formula  space group  system  theory  formation energy [eV]
ZrAuGa2  P4/mmm, No. 123  neutral point defect V_Ga, 32-atom supercell, referenced to the pure elements  r2SCAN+SOC  1.44
Ir2ZnAl  P4/mmm  neutral Ir vacancy, 32-atom cell, from the pure elements  r2SCAN  1.77
Ca5InGa2  Fmmm, No. 69  neutral point defect In_Ca (14-fold site), 32-atom supercell, referenced to the pure elements  PBEsol  -0.16
MgLa2Ni4Ge3  P-4m2, No. 115  neutral point defect V_La, 30-atom supercell, referenced to the pure elements  SevenNet-0 (machine-learned potential)  3.38